According to r2SCAN+D3(BJ), a N_{S} center (site 2 of 5) in Hf₂TaS₅Te in P1 (substituted fraction x = 1/20) has a mean distance from the doped site to its 3 nearest neighbours of 2.028 Å. According to DFT (r2SCAN), an As_{S} center in WSTe in F4̄3m (substituted fraction x = 1/16) has a mean distance from the doped site to its 3 nearest neighbours of 2.500 Å.